Simulation summary

When AuAsS [Pca21] (at 600 K) is calculated with r2SCAN+rVV10, the median speed (heat carriers along the worst direction) is 1.0 km/s and the median lifetime (heat carriers along the worst direction) is 40 ps.